| formula | space group | case | theory | remark | highest phonon wavenumber at q = 0 (without LO–TO splitting) [1/cm] |
|---|---|---|---|---|---|
| TlSeO2F | P21/m | - | SevenNet-0 (machine-learned potential) | without LO-TO splitting | 821 |
| SrRuN3 | Cmcm | - | MACE-MPA-0 (machine-learned potential) | without LO-TO splitting | 1228 |
| Ag2PdO2 | Immm | biaxially strained by +2% in the (010) plane, cell otherwise fixed | DFT-LDA | without LO-TO splitting | 478 |
| GaSnO3 | P-31m | - | GGA-PBEsol | without LO-TO splitting | 710 |